DFT results

At the r2SCAN+rVV10 with HSE06 band edges level, substitutional praseodymium on the strontium site (Pr_Sr) in trigonal SrMg2Sb2 (space group P-3m1) (remark: 4f levels left out) shows a charge-state transition level (+1/0) referenced to the VBM of 1.30 eV and a charge-state transition level (+1/0) under the CBM of 0.20 eV.

At the r2SCAN with HSE06 band edges level, a thallium interstitial (Tl_i) in monoclinic Tl3BS3 (space group P21/m) (remark: From another starting structure this defect rearranged the whole cell, so a lower form exists, its energies are upper limits, and its levels may be wrong) shows a charge-state transition level (+1/0) referenced to the VBM of 1.50 eV and a charge-state transition level (+1/0) under the CBM of 0.25 eV.

At the r2SCAN with HSE06 band edges level, substitutional zirconium on the yttrium site (Zr_Y) in trigonal yttrium fluoride (space group P-3c1) shows a charge-state transition level (+1/0) referenced to the VBM of 7.18 eV, a charge-state transition level (+1/0) under the CBM of 2.84 eV, a charge-state transition level (0/-1) referenced to the VBM of 8.47 eV, a charge-state transition level (0/-1) under the CBM of 1.55 eV, a charge-state transition level (-1/-2) referenced to the VBM of 8.77 eV and a charge-state transition level (-1/-2) under the CBM of 1.25 eV.

According to r2SCAN with HSE06 band edges, substitutional potassium on the barium site (K_Ba) in triclinic BaY2Si2O7F2 (space group P-1) (remark: further charges may be stable) has a charge-state transition level (0/-1) referenced to the VBM of 1.36 eV and a charge-state transition level (0/-1) under the CBM of 5.57 eV.

At the DFT-HSE06 level, substitutional magnesium on the lanthanum site (Mg_La) in tetragonal lanthanum silver oxysulfide (space group P4/nmm) (remark: The perfect crystal gains by a distortion that a defect or a carrier set off in another calculation, so it is probably unstable at 0 K, and these numbers are for the undistorted form) shows a charge-state transition level (0/-1) referenced to the VBM of 0.02 eV and a charge-state transition level (0/-1) under the CBM of 2.35 eV.

According to PBE0, B on Mg's site next to F on O's site in MgO (space group Fm-3m) (remark: B_Mg–F_O can rearrange into a lower defect) has a charge-state transition level (+2/+1) referenced to the VBM of 5.58 eV, a charge-state transition level (+1/0) referenced to the VBM of 5.92 eV and a charge-state transition level (0/-1) referenced to the VBM of 6.56 eV.

According to DFT-HSE06, beryllium on the germanium site (Be_Ge) in orthorhombic BeGeN2 (space group Pna21) (remark: further charges may be stable) has a charge-state transition level (-1/-2) referenced to the VBM of 1.35 eV and a charge-state transition level (-1/-2) under the CBM of 3.67 eV.

According to DD-RSH-CAM, C vacancy in Mg2B24C (space group P-4n2) has a charge-state transition level (+2/+1) referenced to the VBM of 0.93 eV, a charge-state transition level (+2/+1) under the CBM of 2.57 eV, a charge-state transition level (-3/-4) referenced to the VBM of 3.24 eV and a charge-state transition level (-3/-4) under the CBM of 0.27 eV.

At the r2SCAN with HSE06 band edges level, substitutional carbon on the oxygen site (C_O) in orthorhombic calcium diselenite (space group Pbca) (on the 8c site with fractional coordinates (0.21, 0.21, 0.01)) (remark: further charges may be stable) shows a charge-state transition level (+4/+2) referenced to the VBM of 0.97 eV, a charge-state transition level (+4/+2) under the CBM of 3.93 eV, a charge-state transition level (+2/+1) referenced to the VBM of 1.51 eV, a charge-state transition level (+2/+1) under the CBM of 3.39 eV, a charge-state transition level (+1/0) referenced to the VBM of 1.88 eV and a charge-state transition level (+1/0) under the CBM of 3.02 eV.

According to r2SCAN+rVV10 with HSE06 band edges, In vacancy in wurtzite InAs (space group P63mc) has a charge-state transition level (+1/0) referenced to the VBM of 0.46 eV and a charge-state transition level (+1/0) under the CBM of 0.00 eV.

According to r2SCAN with HSE06 band edges, substitutional indium on the zirconium site (In_Zr) in orthorhombic ordered Hf0.5Zr0.5O2 (space group Cmmm) (remark: further charges may be stable) has a charge-state transition level (0/-1) referenced to the VBM of 0.63 eV and a charge-state transition level (0/-1) under the CBM of 4.67 eV.

At the DFT-HSE06 level, Sm on Ca's site in Ca3WO6 (space group R-3) (remark: further charges may be stable; 4f levels left out) shows a charge-state transition level (+1/0) referenced to the VBM of 4.12 eV and a charge-state transition level (+1/0) under the CBM of 0.75 eV.